Computed values

Sc16InGe7Se32 (space group P-43m)
functional: DFT-r2SCAN
density: 4.44 g/cm³
energy above competing phases: 84 meV/atom
cohesive energy: 4.53 eV/atom
states at Fermi level: 0.13 per eV per atom

MgAs2O6 (space group P-31m, no. 162), NSP calculation
functional: r²SCAN+U
density: 5.00 g/cm³

Na6PdSn2 (space group R-3m, no. 166)
functional: DFT (LDA)
density: 3.48 g/cm³
states at Fermi level: 0.42 per eV per atom

pyrochlore Y2V2O7
functional: r²SCAN+U
density: 5.20 g/cm³
energy above competing phases: 40 meV/atom

Al2MoO6 (space group P42/mnm)
functional: DFT-r2SCAN
density: 4.73 g/cm³
energy above competing phases: 60 meV/atom
cohesive energy: 6.03 eV/atom

Sr2CuSi (space group R3m, no. 160)
functional: DFT-r2SCAN
density: 3.49 g/cm³
energy above competing phases: 4 meV/atom
cohesive energy: 3.39 eV/atom
states at Fermi level: 0.70 per eV per atom

Mg2Co2I (space group P63/mmc, no. 194)
functional: DFT-r2SCAN
density: 4.79 g/cm³
energy above competing phases: 270 meV/atom
cohesive energy: 2.92 eV/atom
states at Fermi level: 0.45 per eV per atom

SrYCuS3 (space group Pnma, no. 62)
functional: DFT-r2SCAN
density: 4.26 g/cm³
energy above competing phases: -52 meV/atom
cohesive energy: 5.07 eV/atom

cobaltous sulfide (CoS) (space group F-43m, no. 216)
functional: DFT-r2SCAN
density: 4.27 g/cm³
cohesive energy: 4.35 eV/atom
expt.: CoS (P63/mmc): cohesive energy 805 kJ/mol (heats of formation); CoS (phase not stated): density 5.45 g/cm³ (described as amorphous powder)

NbIr (space group Pmma, no. 51)
functional: DFT-r2SCAN
density: 14.92 g/cm³
energy above competing phases: 8 meV/atom
cohesive energy: 7.36 eV/atom
states at Fermi level: 0.77 per eV per atom
expt.: NbIr (L1_0, P4/mmm): density 15.2 g/cm³

Zr4ZnGa10Al (space group P4mm, no. 99)
functional: r²SCAN+rVV10
density: 7.13 g/cm³
energy above competing phases: 30 meV/atom
cohesive energy: 4.25 eV/atom
states at Fermi level: 0.22 per eV per atom

Sc2SiP (space group Cmcm, no. 63)
functional: r²SCAN+rVV10
density: 3.35 g/cm³
energy above competing phases: 16 meV/atom
cohesive energy: 5.48 eV/atom
states at Fermi level: 0.30 per eV per atom

BaIrSi (space group P213)
functional: DFT-r2SCAN
density: 8.11 g/cm³
energy above competing phases: 90 meV/atom
cohesive energy: 5.36 eV/atom
states at Fermi level: 0.70 per eV per atom

Pb7InZr8O24 (space group P1, no. 1)
functional: B3LYP
density: 7.40 g/cm³
energy above competing phases: 90 meV/atom

Ti2ReOs (space group Fm-3m)
functional: r²SCAN+rVV10
density: 13.38 g/cm³
energy above competing phases: 21 meV/atom
cohesive energy: 7.22 eV/atom
states at Fermi level: 0.67 per eV per atom

Mg2CdZn2S5 (space group I-4m2, no. 119)
functional: r²SCAN+rVV10
density: 3.47 g/cm³
energy above competing phases: 36 meV/atom
cohesive energy: 3.55 eV/atom

CuAl31Bi16Sb16 (space group C2)
functional: r²SCAN+rVV10
density: 5.30 g/cm³
energy above competing phases: 50 meV/atom
cohesive energy: 3.29 eV/atom
states at Fermi level: 0.20 per eV per atom

TaMoO5 (space group C2/c, no. 15)
functional: DFT-r2SCAN
density: 7.01 g/cm³
energy above competing phases: 96 meV/atom
cohesive energy: 6.48 eV/atom

Bi3In5O12 (space group Ia-3d, no. 230)
functional: DFT-r2SCAN
density: 7.97 g/cm³
energy above competing phases: 118 meV/atom
cohesive energy: 4.17 eV/atom

AlSiTe (space group R-3m, no. 166)
functional: DFT-r2SCAN
density: 3.62 g/cm³
energy above competing phases: 2 meV/atom
cohesive energy: 3.82 eV/atom

BaCdS2 (space group Pnma, no. 62)
functional: r²SCAN+rVV10
density: 4.95 g/cm³
energy above competing phases: 13 meV/atom
cohesive energy: 4.05 eV/atom

Tl2Mg3Cl8 (space group C2/m, no. 12)
functional: r²SCAN+rVV10
density: 3.65 g/cm³
energy above competing phases: 40 meV/atom
cohesive energy: 3.49 eV/atom

fcc palladium
functional: DFT-r2SCAN
density: 11.78 g/cm³
energy above competing phases: 1 meV/atom
cohesive energy: 4.09 eV/atom
states at Fermi level: 1.38 per eV per atom
expt.: density 11.99 g/cm³ (fcc, 293 K), cohesive energy 376 kJ/mol (fcc)

Cs2CaF4 (space group I4/mmm, no. 139)
functional: r²SCAN+rVV10
density: 4.33 g/cm³
energy above competing phases: -1 meV/atom
cohesive energy: 4.59 eV/atom

gugiaite (Ca2BeSi2O7)
functional: DFT-r2SCAN
density: 3.12 g/cm³
energy above competing phases: -11 meV/atom
cohesive energy: 6.34 eV/atom
expt.: density 3.113 g/cm³ (gugiaite, X-ray density)

CrMnB3 (space group Cmcm, no. 63)
functional: DFT-r2SCAN
density: 5.75 g/cm³
energy above competing phases: 79 meV/atom
cohesive energy: 5.38 eV/atom
states at Fermi level: 0.45 per eV per atom

Hf8BC7 (space group Fm-3m, no. 225), NSP calculation
functional: DFT-r2SCAN
density: 12.50 g/cm³
cohesive energy: 7.90 eV/atom
states at Fermi level: 0.18 per eV per atom

ZrTa2N (space group Cmmm)
functional: DFT-r2SCAN
density: 12.28 g/cm³
cohesive energy: 7.45 eV/atom
states at Fermi level: 0.523 per eV per atom

ordered SrSe0.5S0.5 (space group R-3m, no. 166)
functional: DFT-r2SCAN
density: 4.07 g/cm³
energy above competing phases: 6 meV/atom
cohesive energy: 4.68 eV/atom

Zr2RhCu (space group P21/m)
functional: r²SCAN+rVV10
density: 8.17 g/cm³
energy above competing phases: -10 meV/atom
cohesive energy: 5.98 eV/atom
states at Fermi level: 0.54 per eV per atom

NaZr4Te8 (space group R-3m, no. 166)
functional: DFT-r2SCAN
density: 5.35 g/cm³
energy above competing phases: -1 meV/atom
cohesive energy: 4.32 eV/atom
states at Fermi level: 0.40 per eV per atom

NdCoAsH (space group P4/nmm, no. 129)
functional: DFT-r2SCAN
density: 7.61 g/cm³
energy above competing phases: 72 meV/atom
states at Fermi level: 0.46 per eV per atom